Calculated properties

La₃Cu₂Sn₂ (space group Immm); MACE-MPA-0 (machine-learned potential); lowest optical phonon at the zone centre (negative if imaginary): 28.41 cm⁻¹
Hf₅Co₄Zn (space group P4/mmm); MACE-MPA-0 (machine-learned potential); lowest optical phonon at the zone centre (negative if imaginary): 36.88 cm⁻¹
Hf₅SSe₉ (space group Cm); PET-OMat-S+D3(BJ) (machine-learned potential); lowest optical phonon at the zone centre (negative if imaginary): 33.52 cm⁻¹
Mg₄IrRhGe₂ (space group P6̄m2); PET-OMat-S (machine-learned potential); lowest optical phonon at the zone centre (negative if imaginary): 79.01 cm⁻¹
Y2PdGe (space group Amm2); PBEsol; lowest optical phonon at the zone centre (negative if imaginary): 92.32 cm⁻¹
Ta2WSi2 (space group P4/mbm); PBEsol; lowest optical phonon at the zone centre (negative if imaginary): 95.01 cm⁻¹
MnFe3Co (space group Imm2); MEAM (force field); lowest optical phonon at the zone centre (negative if imaginary): 92.26 cm⁻¹
Cd₄HgSe₅ (space group I4̄m2); Stillinger-Weber (force field); lowest optical phonon at the zone centre (negative if imaginary): 46.71 cm⁻¹